Task: estimate the r2SCAN+rVV10 with HSE06 band edges result for hexagonal LaCu2 (0001) on B1 KF (100), fit 2 (remark: this method failed a lab check: a barrier's change between two metals on one substrate).
Answer: electron barrier 2.96 eV and hole barrier 5.44 eV

Q: What does r2SCAN+rVV10 with HSE06 band edges give for the cubic BP (110)/cubic InAs (110) heterointerface, fit 2?
A: The valence offset (film less substrate) is 0.297 eV and the conduction offset (film less substrate) is 1.96 eV.